Computed values

Task: estimate the ωB97M-V/SMD//B3LYP-D4 result for the second intermediate in the aqueous cleavage of the Si-Si bond of SiH(OH)-SiH2 in the ring SiH(OH)(SiH2)4 (a cluster model of amorphous silicon) by F⁻ (3 further explicit waters, etchant at 1 mol/L, associative path; at this point: with the bond broken and a new group on the center).
Answer: intrinsic atomic orbital charge on the central Si 1.29 e, intrinsic atomic orbital charge on the leaving Si -0.35 e and Si-F Wiberg bond order (new bond) 0.59

Q: What does ωB97M-V/SMD//B3LYP-D4 give for the third transition state in the aqueous cleavage of the Si-Si bond of SiH2(OH)-SiH2BH3⁻ (a cluster model of boron-doped silicon) by OH⁻ (3 further explicit waters, etchant at 1 mol/L, associative path; at this point: H transfer) (remark: continuum solvation is poor at so high a charge)?
A: The intrinsic atomic orbital charge on the central Si is 1.35 e and the intrinsic atomic orbital charge on the leaving Si is -0.11 e.

Task: estimate the ωB97M-V/SMD//B3LYP-D4 result for the second intermediate in the aqueous cleavage of the Si-Si bond of Si(OH)3-SiH3 (a cluster model of silicon) by HF (4 further explicit waters, etchant at 1 mol/L, associative path; at this point: with the bond broken and a new group on the center).
Answer: intrinsic atomic orbital charge on the central Si 1.99 e, intrinsic atomic orbital charge on the leaving Si -0.20 e and Si-F Wiberg bond order (new bond) 0.62

Task: estimate the ωB97M-V/SMD//B3LYP-D4 result for the intermediate in the aqueous cleavage of the Si-Si bond of SiF-Si under the dimer of a nine-atom cage cut from Si(100) and capped with H (a cluster model of silicon) by water (3 further explicit waters, in pure water, direct path with no adduct; at this point: with the bond broken and a new group on the center).
Answer: intrinsic atomic orbital charge on the central Si 1.15 e, intrinsic atomic orbital charge on the leaving Si -0.29 e and Si-O Wiberg bond order (new bond) 0.73

Q: What does ωB97M-V/SMD//B3LYP-D4 give for the third transition state in the aqueous cleavage of the Si-Si bond of SiH(SiH3)(OH)-SiH3 (a cluster model of silicon) by OH⁻ (3 further explicit waters, etchant at 1 mol/L, associative path; at this point: H transfer)?
A: The intrinsic atomic orbital charge on the central Si is 1.22 e and the intrinsic atomic orbital charge on the leaving Si is -0.03 e.

Q: What does ωB97M-V/SMD//B3LYP-D4 give for the third transition state in the aqueous cleavage of the Si-Sn bond of SiH2(OH)-SnH3 (a cluster model of SiGeSn) by OH⁻ (3 further explicit waters, etchant at 1 mol/L, associative path; at this point: H transfer)?
A: The intrinsic atomic orbital charge on the central Si is 1.34 e and the intrinsic atomic orbital charge on the leaving Sn is 0.23 e.

Task: estimate the ωB97M-V/SMD//B3LYP-D4 result for the second intermediate in the aqueous cleavage of the Si-Ge bond of Si(OSiH3)(GeH3)2-GeH3 (a cluster model of SiGe under its native oxide) by OH⁻ (3 further explicit waters, etchant at 1 mol/L, associative path; at this point: with the bond broken and a new group on the center).
Answer: intrinsic atomic orbital charge on the central Si 1.12 e and intrinsic atomic orbital charge on the leaving Ge -0.42 e

Q: What does ωB97M-V/SMD//B3LYP-D4 give for the second intermediate in the aqueous cleavage of the Si-H bond of Si(OH)2F-H by OH⁻ (3 further explicit waters, etchant at 1 mol/L, associative path; at this point: with the bond broken and a new group on the center)?
A: The intrinsic atomic orbital charge on the central Si is 1.99 e and the intrinsic atomic orbital charge on the leaving H is -0.53 e.